Computed values

[r²SCAN+rVV10] borophosphosilicate glass with three B and two P to 14 Si (modelled as Si28B6P4O75), one H2O molecule (remark: not checked against measurements; the glass is a bond-switching model; in some cells a lower path may be missing): permeation energy barrier ΔE_perm (top of the easiest pathway through the glass, with the free gas as zero), median value for 5 cells = -0.01 eV, median ZPE-corrected permeation barrier over 5 cells, from the free gas to the highest point of the easiest path through the amorphous network = 0.09 eV, median migration energy Em of 5 model cells (deepest site to the peak of the lowest-barrier path across the glass) = 0.85 eV, ZPE-corrected diffusion barrier (highest point on the lowest-barrier path through the glass, relative to the most stable site, median of 5 cells) = 0.84 eV
[CCSD(T)//ωB97X-D3(BJ)] dissociative ionization of gas-phase LaCl3(PH3) by electron impact to give LaCl2(PH3)⁺ + Cl + 2e⁻ (remark: not checked against measurements): reaction threshold energy from thermochemistry at 0 K = 10.76 eV
[r²SCAN+rVV10] monoclinic P21/c HfO2 co-doped with Y (3.12%) and Ta (3.12%) on the cation sublattice, stress-free, one quasi-random Hf30YTaO64 cell (remark: not checked against measurements): energy above the polar orthorhombic phase (Pca2_1) = -40.7 meV per formula unit
[transition-state theory on optB88-vdW//r²SCAN+rVV10] hydroxylated m-ZrO2(-111) with 4.5 bridging OH/nm², reaction O-H* + HfCpCl3 → O-HfCl3* + CpH (HfCpCl3 = trichloro(cyclopentadienyl)hafnium), 1.33 nm² cell, gas at 10 Pa (remark: r2SCAN+rVV10 missed its lab check on sticking probabilities; a higher saddle may lie on the way): log10 of the reverse rate constant in s⁻¹ at 250 °C = 9.1, log10 of the reaction probability at 250 °C = 0.0
[transition-state theory on r²SCAN+rVV10] bare Mo(110), reaction Hf(NMe2)4 → C8H23HfN4* + H* (by C-H scission; Hf(NMe2)4 = tetrakis(dimethylamido)hafnium) at a full inhibitor layer of acetylacetone (enol) (bound by Hacac → C5H7O2* + ½ H2; 3.3 per nm²), 1.54 nm² cell, gas at 10 Pa (remark: not checked against measurements; a product has no bond to the surface, and might desorb; with estimated vibrations): log10 of the reverse rate constant in s⁻¹ at 250 °C = 1.0
[r²SCAN-D4//ωB97X-D3(BJ)] reaction SnH2I2(g) → SnH2I(g) + I(g) (remark: not checked against measurements): dissociation energy at 0 K = 2.58 eV
[ωB97M-V//ωB97X-D3(BJ)] gas-phase dissociative ionization e⁻ + SeH(SMe) → Se(SMe)⁺ + H + 2 e⁻ (remark: not checked against measurements): reaction threshold energy from thermochemistry at 0 K = 11.26 eV
[r²SCAN+rVV10] Ti_3 on clean β-Si3N4(0001), lowest form found, including any reaction with the surface (remark: it reacts with the surface, and a lower structure may well be missing; the surface is metastable, as it has a lower form): shortest Ti-Ti distance in the cluster = 2.96 Å, shortest distance to a surface N atom = 1.77 Å, overall charge state of the cluster from Bader charge analysis = 3.92 e, net Hirshfeld spin moment of the cluster = 1.0 Bohr magnetons, cluster adhesion energy referenced to the unrelaxed gas-phase cluster in its supported shape (positive means bound) = 16.08 eV